{"compound": "FeI3Cl4", "space_group": "#44", "method": "r²SCAN+U+rVV10", "CBM effective mass [m_0]": 2.10}